DFT results

a free-standing (100) film of 6 cation layers cut from monoclinic (P21/c) ZrO2, with 2 H2O taken up on each face per 28 Å² cell by LDA on r²SCAN+rVV10 geometries (remark: not checked against measurements) → energy with respect to the bulk monoclinic (P21/c) phase and isolated H2O at 0 K -156.3 meV per cation